DFT results

ZrGeO4 [I41/amd] | MACE-MPA-0+D3(BJ) (machine-learned potential) | K0: 199 GPa; vs observed: ZrGeO4 (I41/a): bulk modulus 238 GPa
BaPb2SrO4 [Cmmm] | PBEsol | K0: 92 GPa
ordered Mg0.2Hg0.4Zn0.4Te [Imm2] | SevenNet-0 (machine-learned potential) | K0: 36 GPa
W7Ni6 [R-3m] | PBEsol | K0: 300 GPa
TaV5N10 [Cm] | MACE-MPA-0 (machine-learned potential) | K0: 132 GPa
In3Bi3Se3S5 [P1] | PET-OMAD-S (machine-learned potential) | K0: 51 GPa
Cu4Zn2SiGeSe8 [Amm2] | PET-OMAD-S+D3(BJ) (machine-learned potential) | K0: 76 GPa
Zr3TaSi2 [Fmm2] | PBEsol | K0: 156 GPa
TiHf2NbO8 [Cmmm] | PBEsol | K0: 219 GPa
ordered Ba0.5Sr0.5SeO4 [R-3] | SevenNet-0 (machine-learned potential) | K0: 38 GPa
Co3Cu4Al [P3m1] | PET-OMat-S (machine-learned potential) | K0: 150 GPa
orthorhombic PtSi [Pnma] | PET-OMat-S (machine-learned potential) | K0: 177 GPa